| Crystal | Space group | Case | Method | Remark | Result |
|---|---|---|---|---|---|
| monoclinic ZrO2 | P21/c | interstitial H, in the lowest form on its migration path | HSE06 | not checked against measurements | lowest principal value of the force dipole tensor at defect charge q = -1, Fermi level at the top of the valence band (positive when it dilates the crystal) -2.4 eV; median eigenvalue of P_ij for q = -1 and E_F = E_v (positive = lattice expansion) 2.6 eV; largest eigenvalue of the defect force-dipole tensor at charge -1, with the Fermi level at the valence band edge (positive when the defect expands the lattice) 8.3 eV |
| hydroxylated α-Al2O3(0001) (15.3 bridging OH/nm²) | - | ordered monolayer of the silanetriol C4H12O3Si (O-H* + R-Si(OH)3 → O-Si(OH)2R* + H2O, R = butyl), 5.11 × 10¹⁴ molecules/cm², 1 per cell | rev-vdW-DF2 | the silanes aren't cross-linked | n(gauche) for the tail bonds 0 per cell; ⟨N_bonds⟩ (molecule–surface) 1 per molecule; d(Si_mol–O_surf) 1.66 Å |
| low-density a-InGaZnO4 (ρ = 5.53 g/cm³) | - | 96 O atoms, pristine structure from quench run 5 | r2SCAN | not checked against measurements; a learned potential made the glass | mean initial-state O 1s core-level shift (CLS) of the 4 sites with 2 In and 2 Zn nearest neighbours, relative to the mean binding energy of all O sites -0.18 eV; mean initial-state O 1s core-level shift (CLS) of the 5 sites with 3 In and 1 Zn nearest neighbours, relative to the mean binding energy of all O sites -0.07 eV; initial-state contribution to the oxygen 1s binding-energy shift, averaged over the 4 atoms bonded to 4 In and referenced to the average of all oxygen atoms -0.22 eV; mean initial-state O 1s core-level shift (CLS) of the 11 sites with 1 In and 2 Ga nearest neighbours, relative to the mean binding energy of all O sites 0.04 eV; average O 1s binding energy of the 4 atoms bound to 1 In, 2 Ga and 1 Zn relative to that of all O atoms (initial-state approximation) 0.57 eV; average O 1s binding energy of the 8 atoms bound to 1 In, 1 Ga and 1 Zn relative to that of all O atoms (initial-state approximation) -0.06 eV |
| W(110) with its terrace covered by 0.9 Br per nm² | - | etch step *WBr + *Br → WBr2(g) (the W is an adatom, and takes Br from the terrace), surface unit cell of 1.13 nm² | r2SCAN+rVV10 | not checked against measurements; the initial surface has a lower form | reaction energy to the adsorbed products, before desorption -0.09 eV |
| the reaction Al(CH3)2Cl* → Al(CH3)2* + Cl* on Al-terminated θ-CuAl2(001) precovered with 6.8 CH3 per nm² | - | 1.46 nm² cell | rev-vdW-DF2 | this method missed its lab check on clean surfaces' barriers; the surface itself rearranges; the layer rearranges into a higher form than its reference, and a lower one may exist; the saddle is mainly another motion than the bond's breaking | activation energy from the adsorbed reactant 0.92 eV; reverse activation barrier from the separately adsorbed products 0.35 eV; transition-state energy referenced to the vapor-phase reactant 0.37 eV |
| amorphous In-Zn oxide (In:Zn = 5:1) | - | O atom (bonded to 4 In; 3.29 Å from the defect) at an O vacancy holding one H (charge +1; as H on metal; the missing O was bonded to 1 In and 2 Zn; nearest metals In at 1.8 Å, Zn at 2.1 Å, Zn at 2.7 Å, In at 3.6 Å and In at 3.6 Å) | LAK on r2SCAN geometries | such values missed their lab check; a learned potential made the glass; the sign means little, as η is near 1 | ¹⁷O quadrupole coupling C_Q (eQV_zz/h) -2.00 MHz |
| nickeline (NiAs) | - | - | LAK | not checked against measurements; the lattice has imaginary phonons at 295 K in one or more functionals | total Fermi surface area, summed over both spins 34.3 Å⁻²; Fermi velocity averaged over the Fermi surface 7.93 ×10⁵ m/s; g(E_F), electronic density of states per atom at the Fermi level 0.416 states/(eV atom) |
| the aqueous conversion of [Ti(SO3)(OH)2(H2O)2] (distorted octahedral, singlet, ligand bound by 2 O) to [Ti(SO3)(OH)2(H2O)3] (octahedral, singlet, ligand bound by 1 O) | - | balanced by liquid water; ligand, in any protonation state: sulfite | r2SCAN-D4/SMD//B3LYP-D4 with no outer waters | not checked against measurements | standard ΔG at 25 °C 19.4 kJ/mol |
| B/Y co-substituted wurtzite AlN with cation-site fractions of 12.5% B and 12.5% Y | - | fully relaxed Al36B6Y6N48 supercell, one special quasi-random structure | HSE06 | the same calculation in r2SCAN+rVV10 missed its lab check | high-frequency dielectric constant perpendicular to the c axis 4.56; ε∞ (E ∥ c) 4.66 |
| AlH2⁻(g) → AlH(g) + H⁻(g) | - | - | ωB97M-V//ωB97X-D3(BJ) | not checked against measurements | 0 K dissociation energy 2.27 eV |
| gas-phase reaction BiMe2(SiMe3) → BiMe2 + SiMe3 | - | - | PBE0-D3(BJ) | - | Bi-L bond length in the reactant (L = leaving ligand, bound through Si) 2.665 Å; total Mayer-Wiberg bond order to the leaving ligand 0.92; relaxed force constant of the cleaved bond, before cleavage 120 N/m; QTAIM charge of the leaving ligand in the reactant 0.06 e; bond snapping energy (electronic, unrelaxed fragments) 237 kJ/mol |
| bixbyite In2O3 | Ia-3 | Ga on In's site next to interstitial H, charge +1, C1 symmetry, local vibrational mode: the 4th highest of 4, mostly of atoms other than the defect's H, in a phonon gap | r2SCAN | its lab check passed, but had no case like this | harmonic vibrational wavenumber 278 cm⁻¹ |
| Si(100)-(2×1) with one Cl on each dimer atom and adsorbed AlCl3 | - | 0.85 intact molecules per nm² | rev-vdW-DF2//r2SCAN+rVV10 | not checked against measurements; counts from the monomer, though the vapour can be largely dimers | energy of adsorption, negative when adsorption is favorable -0.41 eV |
| sinoite (Si2N2O) | - | O-site vacancy, spin-polarized, total moment 1 μB at charge state -1 and 0 μB at charge state -2 | HSE06 | - | double acceptor level (-/2-) above E_v 6.23 eV; double acceptor level (-/2-) below E_c 0.36 eV |
| GaAs | F-43m | O_As at the Ga core of the 90° Shockley partial dislocation, Burgers vector 1/6⟨112⟩, line along ⟨110⟩, glide plane (111), core structure: glide set, with the double-period reconstruction, one defect per 16.0 Å of line | HSE06 on r2SCAN geometries | not checked against measurements; includes the potential of a charged line, which depends on the cell | core-site defect level (+1/-1) above bulk E_v 1.03 eV |
| CoCp2 adsorbed on bare Cu(111) | - | 1.14 intact molecules per nm² | r2SCAN+rVV10 | - | Bader charge on the adsorbate (net, positive for electron loss) 0.29 e; work function shift upon adsorption -2.01 eV; unsigned net spin moment of the adsorbate by Hirshfeld population analysis 0.50 μB |